Mg₅CdO₆ in Cm, #8 / DFT (LDA) / avg. NN distance at the Mg site (4 neighbors): 1.968 Å
Ru₂BaP₂ in I4/mmm, #139 / MACE-MPA-0 (machine-learned potential) / E_f: -0.95 eV/atom
Sn₄As₃ in R3̄m, #166 / PET-OMat-S (machine-learned potential) / E_f: -0.08 eV/atom
Au₃AgSe₂ in R3̄m, #166 / AM05 / computed band gap Eg: 0.00 eV
GaAlAsP in Pm, -1.5% uniaxial strain along [010] / DFT (PBEsol) / computed smallest direct gap: 1.232 eV
Al₃NiPt in P3m1, #156, (0001)-plane biaxial strain: +3% / DFT (PBE) / density of states N(E) averaged over approximately EF ± 0.2 eV: 0.230 states/eV per atom / E(ε) − E(0): 23.02 meV per atom / average of the two in-plane principal stresses (tension taken as positive): 7.790 GPa
ReBaO₃ in P6₃/mmc, #194 / PET-OMat-S (machine-learned potential) / elastic modulus C11: 128.7 GPa / elastic modulus C12: 48.25 GPa / elastic modulus C13: 42.52 GPa / elastic modulus C33: 164.2 GPa / elastic modulus C44: -7.48 GPa
TiSiO₄ in F4̄3m, #216 / LDA+U (remark: doubtful) / directionally averaged hole effective mass (harmonic mean): 1.614 m₀
rock-salt HoN / PET-OMat-S (machine-learned potential) / G_Hill: 126.8 GPa / E_Hill: 301.2 GPa / elastic modulus C11: 334.1 GPa / elastic modulus C12: 74.24 GPa / elastic modulus C44: 124.7 GPa / Poisson's ratio (Voigt–Reuss–Hill average): 0.188
α-NaFeO2-type NiLiO₂, (0001)-plane biaxial strain: -0.75% / PW91 / average Fermi velocity: 1.638 10⁵ m/s / spin polarisation in the vicinity of the Fermi level: 100 % / maximum local spin moment: 0.787 μB
Ta4SnSe10 in R3m / PBE+D3(BJ) / unit-cell parameter a: 3.479 Å / lattice parameter c: 94.06 Å / mass per unit volume: 8.249 g/cc / nearest-neighbor distance averaged over all atoms: 2.626 Å / shortest center-to-vertex distance in the Se coordination polyhedron: 2.604 Å / longest Se–neighbour distance in the first coordination sphere: 2.703 Å
ErAgOS in I-4m2 / SevenNet-l3i5 (machine-learned potential) / V/N: 17.9 Å3/atom
VCrO₄ in P4̄2₁m, #113, (100)-plane biaxial strain: +2.4% / PBEsol+U / maximum local spin moment: 2.813 μB [expt.: unstrained VCrO4 (Cmcm): ordered moment = 2.1 μB (for Cr, 4.2 K)]
B2 CsBr, at p = 4 GPa / SCAN / CBM effective mass: 0.48 m₀
InGa2N3 in Cm / DFT (r2SCAN) / computed band gap Eg: 1.05 eV
RbCsTeI₆ in F4̄3m, #216, +4.5% axial strain in the [001] direction / DFT (PBEsol) / E(ε) − E(0): 3.053 meV per atom / axial stress under uniaxial loading (tensile positive): 0.532 GPa
ordered PbS₀.₅Se₀.₅, ultrathin sheet / DFT (PBE) (remark: doubtful) / CBM depth below vacuum: 2.99 eV
MoSSe, ultrathin sheet / GFN1-xTB (tight binding) (remark: without LO-TO splitting) / highest-frequency Γ mode without LO–TO splitting: 382 cm⁻¹
Sn₂CuAg₂Ni₃ in Pmm2, #25, (001)-plane biaxial strain: +2% / DFT (r2SCAN) / density of states N(E) averaged over approximately EF ± 0.2 eV: 0.473 states/eV per atom / E(ε) − E(0): 1.695 meV per atom / average of the two in-plane principal stresses (tension taken as positive): 0.589 GPa
B2 AgF, (001)-plane biaxial strain: -2% / DFT (PBE) / E(ε) − E(0): 3.733 meV per atom / average of the two in-plane principal stresses (tension taken as positive): -1.855 GPa
HfS₃, ultrathin sheet / HSEsol / ionization potential (IP): 6.52 eV
Nb₂CN in I4/mmm, #139 / PW91 / computed band gap Eg: 0.00 eV
Mg₂BaF₆ in P3̄m1, #164 / rev-vdW-DF2 / computed band gap Eg: 5.71 eV
ordered In₀.₂Ga₀.₈As in I4̄, #82 / GFN1-xTB (tight binding) / V/N: 24.2 Å3/atom